{"formula": "LiInI", "sg": "I4/mmm", "xc": "r2SCAN+rVV10", "magnetization M [μ_B/atom]": 0.00}
{"formula": "Bi₂CI₂", "sg": "#164", "xc": "r2SCAN+rVV10", "magnetization M [μ_B/atom]": 0.00}